Computed values

compound & symmetry & system & functional & remark & result \\
\hline
an adlayer of EtCp on Rh(100) & - & 1.82 nm² cell & rev-vdW-DF2 & - & work function Φ at 0.6 nm⁻² 4.77 eV; Δq_Bader per adsorbate (mean, negative for electron gain) at 0.6 nm⁻² -0.14 e; work function Φ at 1.1 nm⁻² 4.34 eV; Δq_Bader per adsorbate (mean, negative for electron gain) at 1.1 nm⁻² -0.20 e; work function Φ at 1.7 nm⁻² 4.04 eV; Δq_Bader per adsorbate (mean, negative for electron gain) at 1.7 nm⁻² -0.25 e \\
PdSi & Pnma & free-standing 0.86 nm diameter [001] nanowire, 24 atoms per repeat, as Pd12Si12 & r2SCAN & this method missed its lab check on elements' work functions; partly reconstructed from the ideal cut & work function Φ 4.79 eV \\
cobalt monosilicide & P213 & freestanding 0.62-nm-thick (110)-oriented thin film, N = 12 layers, Si-terminated both sides, cleaved 0.58 Å above the next mixed Co/Si layer, N coverage 3.7 nm⁻² (ordered, top face only) & RPBE on rescaled r²SCAN geometries & this method missed its lab check on elements' work functions & WF (avg. of top and bottom faces) 4.83 eV \\
reconstructed clean C54-TiSi2(001) after adsorption of 11.5 I per nm² & - & simulation cell with a 1.57 nm² cross-section parallel to the surface & RPBE//r²SCAN+rVV10 & a rebuilt layer, which a real surface needn't reach & Φ 5.04 eV; ΔΦ relative to the unmodified surface 0.74 eV \\